r²SCAN predicts that CsPaO3 in Pm-3m has a bulk modulus B_0 of 142 GPa. r²SCAN predicts that triclinic Cu2W4O13 (copper tungsten oxide) in #2 has a computed VBM–CBM gap of 0.8 eV. r2SCAN+rVV10 predicts that tetragonal AgCd2AlTe4 (silver cadmium aluminum telluride) in #121 has an elongation of the Wulff polyhedron of 1, a flatness of the equilibrium crystal shape of 1, an area fraction of the dominant facet family in the Wulff shape of 44 %, a weighted surface energy of the Wulff shape of 0.42 J/m², a formation energy of a 5 nm nanoparticle of -0.347 eV/atom and a sphericity of the Wulff shape of 0.94. HSE predicts that monoclinic CeAg2O3 (cerium silver oxide) in #12 has a computed E_g (direct) of 3.08 eV and a computed band gap with SOC of 2.92 eV.